Ba₂CeNpS₆ (space group P2₁/c) | r2SCAN+rVV10 | mean Bader charge on barium atoms: 1.53 e | mean Bader charge on cerium atoms: 1.96 e | mean Bader charge on neptunium atoms: 2.04 e | mean Bader charge on sulfur atoms: -1.18 e
Sr₃Pt₂Au₂Ge₄ (space group Immm) | DFT-r2SCAN | ε′(633 nm): -4.2 | imaginary permittivity ε″ at 633 nm: 9.9
Ca2Pd6B (space group Fm-3m) | DFT-r2SCAN | partial DOS of Ca 3d states at E_F per eV and Ca atom: 0.16 | partial DOS of Pd 4d states at E_F per eV and Pd atom: 0.076 | partial DOS of B 2p states at E_F per eV and B atom: 0.32
Fe₄RhPt (space group F-43m) | DFT-r2SCAN | ⟨V_Bader⟩(Fe): 10.4 Å3 | ⟨V_Bader⟩(Rh): 16.3 Å3 | ⟨V_Bader⟩(Pt): 18.8 Å3
GeSeF (space group C2/m) | r2SCAN+rVV10 | formation energy relative to the convex hull: 88 meV per atom | cohesive energy: 3.73 eV per atom | ρ_calc: 4.14 g/cm^3
tetragonal SiS₂ (space group I-42d) | DFT-r2SCAN | m_e* (∥ ab): 0.64 m_e | electron effective mass along the c axis: 0.39 m_e
CaZnSb₂ (space group I4/mmm) | r2SCAN+rVV10 | V_zz(Ca): 0.55 ×10²¹ V/m² | asymmetry parameter of the electric field gradient at Ca: 0.00 | size of the Ca NMR quadrupolar coupling C_Q: 0.546 MHz | maximum calcium nuclear quadrupole resonance (NQR) frequency: 0.117 MHz | V_zz(Zn): -1.28 ×10²¹ V/m² | asymmetry parameter of the electric field gradient at Zn: 0.00
HfZrZn₃ (space group Cmcm) | DFT-r2SCAN | colour parameter L*: 72 | CIE 1976 a* coordinate: 0.00 | CIELAB b*: 3 | chroma C*: 3